Formula & Space group & Method & Result \\
\hline
BeGaBS$_4$ & I222 & HSEsol & magnetic moment 0.0 μB per atom \\
Cr5ReSi2 & P-4m2 & r2SCAN & largest atomic moment 1.54 μB; magnetisation 0.00 T; size of the spin polarisation at Fermi level 0.0 %; lead of parallel spins over the best other order -41 meV per magnetic atom \\
Ag$_5$Hg$_2$Cl$_9$ & P-1 & r2SCAN & magnetic moment 0.0 μB per atom \\
KPdRhF6 & R3 & r2SCAN & magnetic moment 0.2 μB per atom \\